## CoPd3Ni4 in #139
r²SCAN results
aggregate compressional wave velocity VP: 5.418 km/s
isotropic aggregate VS: 2.759 km/s
ΘD (elastic): 397.7 K

## NiO in #139, spin-parallel state
MS-PBEl results
largest on-site spin moment: 1.702 μB
measured: NiO (Fm-3m): ordered moment 1.77 μB (for Ni)

## BiTl2FeO6 in #1, spin-parallel state
r²SCAN results
atomic volume: 13.7 Å³/atom

## ZrTi2N3 in I4/mmm, -0.75% uniaxial strain along [110]
HSE results
DOS within ~0.2 eV of EF: 0.284 states/eV per atom